Computed values

[r2SCAN-D4//ωB97X-D3(BJ)] dissociative (e,2e) reaction of gas-phase SiH3(NC4H8) leading to neutral SiH3 and structurally rearranged NC4H8⁺, ligand: pyrrolidino (remark: not checked against measurements): 0 K thermochemical threshold energy = 8.79 eV
[B2GP-PLYP-D3(BJ)//ωB97X-D3(BJ)] gas-phase ion-pair formation e⁻ + BH2(SiMe3) → BH(SiMe3)⁺ + H⁻ + e⁻ (remark: not checked against measurements): 0 K thermochemical threshold energy = 10.54 eV